Computed values

Calculations on the (100) RhPd<sub>3</sub> surface (space group I4/mmm, No. 139) (d<sub>slab</sub> = 3.9 Å) with HSE12s yield a total magnetic moment per atom of 0.77 Bohr magnetons per atom.

With mBEEF, we obtain for WPd<sub>5</sub>Pt<sub>3</sub> (space group Imm2, No. 44) a calculated E<sub>gap</sub> of 0.00 eV.

With optB88-vdW, we obtain for Nb3Ru3GeSi2 (space group P-62m) (remark: doubtful: it includes the strain energy of another functional's geometry) a formation energy per atom of -0.49 eV atom⁻¹.

Calculations on Cd2SePo (space group I-42d) with PET-MAD-S 1.6 (machine-learned potential) yield a Hill-averaged shear modulus G<sub>H</sub> of 12.39 GPa, a Young's modulus (Voigt–Reuss–Hill average) of 33.74 GPa, an elastic stiffness c11 of 50.95 GPa, an elastic stiffness c12 of 35.47 GPa, an elastic stiffness c13 of 35.90 GPa and an elastic stiffness c33 of 49.88 GPa.

With hybrid DFT (HSE06), we obtain for the (100) surface of Nb2WSi2 (space group P4/mbm) (13.1 Å film) a calculated E<sub>gap</sub> of 0.00 eV.

Calculations on neutral B at an interstitial site (B<sub>i</sub>) in HfPdZn<sub>4</sub> (space group P6/mmm, No. 191) (36-site supercell, all Δμ = 0 relative to the elemental phases) with hybrid DFT (HSE06) (remark: doubtful: it includes the strain energy of another functional's geometry) yield a ΔE<sub>f</sub> of 1.17 eV.

Calculations on Mg substituting for As (Mg<sub>As</sub>) in famatinite-type Cu<sub>3</sub>AsSe<sub>4</sub> (1 out of 4) with hybrid DFT (HSE06) yield a mean density of states in a window of roughly ±0.4 eV centred on E<sub>F</sub> of 0.297 states/eV per atom.

With BEEF-vdW, we obtain for rock-salt ScSe (space group Fm-3m) (remark: doubtful: it includes the strain energy of another functional's geometry) a formation energy per atom of -1.54 eV atom⁻¹.

Calculations on As substituting for Si (As<sub>Si</sub>) in thortveitite-type Sc<sub>2</sub>Si<sub>2</sub>O<sub>7</sub> (1 out of 8) with DFT (PBEsol) yield a net spin magnetic moment per cell of 1 μ_B and a largest local spin magnetic moment μ<sub>spin</sub> of 0.165 μ_B.

Calculations on the (100) HfTi<sub>2</sub>C<sub>3</sub> surface (space group I4/mmm, No. 139) (d<sub>slab</sub> = 9.4 Å) with DFT (r2SCAN) yield a ⟨d<sub>NN</sub>⟩ of 2.118 Å, a slab thickness between the outermost nuclei of 7.933 Å and a shortest interatomic distance of 2.044 Å.

With DFT (r2SCAN), we obtain for Ir<sub>3</sub>Co (space group Imm2, No. 44) a mean density of states in a window of roughly ±0.2 eV centred on E<sub>F</sub> of 0.751 states/eV per atom, an avg. Fermi velocity v<sub>F</sub> of 4.617 10⁵ m/s, a spin polarization P close to the Fermi level of -25.67 % and a largest local spin magnetic moment μ<sub>spin</sub> of 2.156 μ_B.

Calculations on a (10-10) film of Mg2Ir3Sb (about 8 Å thick (on the ordered crystal's own axes)) with DFT (PBEsol) yield a lattice parameter a of 4.426 Å, a lattice parameter b of 5.402 Å, a ⟨d<sub>NN</sub>⟩ of 2.587 Å and a thickness t measured between outermost atomic centres of 6.592 Å.

With HISS, we obtain for Al substituting for Ga in ZrAuGaSn (space group Pmmm) (1 in 8) a mean density of states in a window of roughly ±0.4 eV centred on E<sub>F</sub> of 0.337 states/eV per atom.

With SevenNet-0 (machine-learned potential), we obtain for CaRhP (space group P213) (remark: without LO-TO splitting) a highest Γ-point phonon frequency of 338 cm-1.

With DFT (PBEsol), we obtain for In substituting for Si (In<sub>Si</sub>) in TiSiC<sub>2</sub> (space group P6<sub>3</sub>mc, No. 186) (1 out of 8) a calculated largest E<sub>g</sub> near the Fermi energy of 0.958 eV and a calculated occupied-unoccupied gap of 0.000 eV.

With DFT (r2SCAN), we obtain for Mg<sub>2</sub>Pt<sub>5</sub>P<sub>2</sub> (space group P4/mmm, No. 123) a mean density of states in a window of roughly ±0.4 eV centred on E<sub>F</sub> of 0.245 states/eV per atom, a Hill-averaged shear modulus G<sub>H</sub> of 54.73 GPa, a Young's modulus (Voigt–Reuss–Hill average) of 148.9 GPa, an elastic stiffness c11 of 248.4 GPa, an elastic stiffness c12 of 107.8 GPa and an elastic stiffness c13 of 157.4 GPa.

With revTPSS, we obtain for neutral C at an interstitial site (C<sub>i</sub>) in SrRu<sub>2</sub>BGe<sub>2</sub> (space group P4/mmm, No. 123) (cell size N<sub>atoms</sub> = 24) a mean density of states in a window of roughly ±0.4 eV centred on E<sub>F</sub> of 0.284 states/eV per atom.

Calculations on K2CuPbN6O12 (space group Fmmm) with DFT (PBEsol) yield a spin polarization P close to the Fermi level of -41.49 % and a largest local spin magnetic moment μ<sub>spin</sub> of 0.446 μ_B.

Calculations on a neutral Ga-on-Al antisite defect (Ga<sub>Al</sub>) (site 2 of 2) in InGa<sub>3</sub>Al<sub>2</sub>Sb<sub>6</sub> (space group C2, No. 5) (36-site supercell, all Δμ = 0 relative to the elemental phases) with DFT (PBEsol) yield a ΔE<sub>f</sub> of 0.01 eV.

Calculations on the (110) LaScAgGa surface (space group F-43m, No. 216) (d<sub>slab</sub> = 5.1 Å) with DFT (PBEsol) yield a surface energy σ of 0.95 J/m^2.

Calculations on a neutral Pd vacancy (site 4 of 5) in VCrPd14 (space group P4/mmm) (32-atom cell) with DFT (PBEsol) yield a mean density of states in a window of roughly ±0.4 eV centred on E<sub>F</sub> of 1.189 states/eV per atom, a spin polarization P close to the Fermi level of 10.24 % and a largest local spin magnetic moment μ<sub>spin</sub> of 2.591 μ_B.

Calculations on ordered V<sub>3</sub>Te<sub>0.5</sub>Se<sub>0.5</sub> (space group Pm-3, No. 200) with PET-OMat-S (machine-learned potential) yield a mean atomic volume of 14.0 Å3/atom.

Calculations on Bi substituting for Sb (Bi<sub>Sb</sub>) (5-fold site) in Ba<sub>2</sub>ScPd<sub>4</sub>Sb<sub>3</sub> (space group P-4m2, No. 115) (6.67% Bi doping) with HSEsol yield a mean density of states in a window of roughly ±0.4 eV centred on E<sub>F</sub> of 0.407 states/eV per atom.

Calculations on the (001) surface of Mg3Rh2Zn4 (space group C2/m) (7.7 Å film) with optB88-vdW yield a work function of 2.73 eV.